When an In atom (bonded to 6 O at 2.08 to 2.44 Å) in amorphous oxide with a metal composition of In:Ga:Zn = 1:4:1 (non-defective cell, melt-quench realization 7) is calculated with r²SCAN with semicore states (remark: such values missed their lab check, which had only other elements; a learned potential made the glass; the sign means little, as η is near 1), the ¹¹⁵In NQCC (C_Q) is -291 MHz.
When a C atom (in C8H25N4Ti, which has no bond to the surface; bonded to 3 H and N; one of 8 alike) of reacted Ti(NMe2)4 (turned into C8H25N4Ti (with H from the slab, with no bond to the surface)) on H/Ru(0001) (1 ML, fcc hollow) (areal coverage of 0.99 per square nanometer) is calculated with r²SCAN ΔSCF on r²SCAN+rVV10 geometries (remark: not checked against measurements; other products may be lower), the initial-state part of the C 1s shift (relative to C bonded to 3 H and N in gaseous Ti(NMe2)4, a mean over 8 such atoms, after adding the adsorbate-free surface's work function) is 2.57 eV.
When H transfer to the surface (SiH3Cl* → SiH2Cl* + H*) on the Si-terminated Mo3Si(110) slab with a preadsorbed Br layer of 7.4 atoms nm⁻² (lateral cell area: 1.35 nm²) is calculated with r²SCAN+rVV10//rev-vdW-DF2 (remark: not checked against measurements), the reaction energy E_rxn, non-interacting separate adsorbates is 0.35 eV.
We ran r²SCAN+rVV10 on the reaction N-Ti(NMe2)3* + N2H4 → N-Ti(NMe2)2(NHNH2)* + HNMe2 (co-reactant's ligand exchange; following N-H* + Ti(NMe2)4 → N-Ti(NMe2)3* + HNMe2; the grafted Ti is bonded to one NH of the surface) on β-Si3N4(0001) terminated with 6.0 NH2 and 6.0 NH groups per nm² (lateral cell size 1.50 nm²) (remark: charges from the smooth valence density) and found that its Bader charge on the reacting Ti atom in the transition state is 2.10 e and its Bader charge on the reacting H atom in the transition state is 0.49 e.
When interstitial copper in diamond cubic Si [No. 227] (charge 0, spin 1/2, about Td symmetry, nucleus: Cu with 10 Si at 2.42 to 2.76 Å, part of the defect and with the most spin) is calculated with DD-PBE0 on HSE06 geometries (remark: transition-metal guests' couplings missed their lab check; probably depends on the cell's size), the isotropic hyperfine coupling constant a_iso for ⁶³Cu is 1443 MHz and the anisotropic part (A∥ − A_iso)/2 of the ⁶³Cu hyperfine interaction is 0.00 MHz.
We ran HSE06-D3(BJ)//r²SCAN+rVV10 on the reaction Al(HCOO)3* → Al vacancy + Al(HCOO)3(g) at a top Al atom (originally bonded to 5 F) on α-AlF3(11-20) surface (A = 1.39 nm² per surface cell) (remark: not checked against measurements; a state may be metastable) and found that its energy cost of releasing the etch product from the surface into the gas phase is 5.77 eV.
When the reaction Cu(NMe3)* + Cl* → Cu vacancy + CuCl(NMe3)(g) at a top Cu atom (originally bonded to 3 Cl) on CuCl(110) (1.60 nm² cell) is calculated with r²SCAN+rVV10 (remark: not checked against measurements; the whole slab distorted, so it may not be the real surface), the energy cost of releasing the etch product from the surface into the gas phase is 1.91 eV.
We ran r2SCAN meta-GGA on a Zn atom (neighbours O at 1.84, 1.89 and 1.98 Å; nearest metal In at 3.09 Å; 2.76 Å from the defect) at an O vacancy (charge +2; the missing O was bonded to 2 In and 1 Zn; nearest metals In at 2.3 Å, Zn at 2.6 Å, Zn at 2.8 Å, In at 2.9 Å and Zn at 3.2 Å) in amorphous oxide with a metal composition of In:Ga:Zn = 2:1:2 (remark: such values missed their lab check; a learned potential made the glass) and found that its QCC C_Q for Zn-67 is 48.2 MHz and its quadrupolar asymmetry parameter ηQ is 0.65.
We ran r²SCAN+rVV10 on a Si atom (in a molecule with no bond to the surface; bonded to N and 3 C; one of 2 alike) of intact adsorbed SiMe3(NHSiMe3) on bare MgO (100) substrate (areal coverage of 0.71 per square nanometer) and found that its bond length d(Si-N) is 1.74 angstrom, its bond length d(Si-C) is 1.87 angstrom and its vertical offset Δz from the highest non-H atom of the pre-adsorption surface is 4.1 angstrom.
We ran r2SCAN meta-GGA on an iridium-for-indium substitution in zinc-blende InP (lowest-energy configuration for each charge state) (remark: the spin is unsure) and found that its defect relaxation volume for q = 0 is -16.2 Å³, its minimum dE_f/dε over defect orientations for biaxial tensile strain in the (001) plane, charge state 0 is -3 meV/%, its biaxial strain coefficient of the defect formation energy ((001) plane, tensile positive), highest value over all orientations, charge state 0 is 95 meV/%, its minimum ∂E_form/∂ε over orientations, uniaxial tension along [110] with lateral relaxation, charge state 0 is -1 meV/% and its maximum ∂E_form/∂ε over orientations, uniaxial tension along [110] with lateral relaxation, charge state 0 is 47 meV/%.
When a single interstitial Ge atom in a-ZrB2 (starting positions at the largest voids, after relaxation, mean over sites) is calculated with PBEsol on r²SCAN geometries (remark: the same calculation in r2SCAN missed its lab check; a learned potential made the glass; single hops understate the barrier to diffusion), the smallest single-jump activation barrier is 1.93 eV and the insertion energy at the transition state of the easiest hop, with respect to bulk Ge is 2.58 eV.
When the aqueous cleavage of the Si-Si bond of SiHF2-SiH3 (a cluster model of silicon) by OH⁻ with N(CH3)4⁺ (3 further explicit waters, etchant at 1 mol/L, its parts already together, an alternative to the lowest path found, associative path) is calculated with PBE0-D3(BJ)/SMD//B3LYP-D4 (remark: this method missed its lab check; rough, as a constrained structure stands in for a saddle), the overall free-energy barrier ΔG‡ (25 °C, largest climb from the reactants or any earlier minimum) is 51.7 kJ/mol.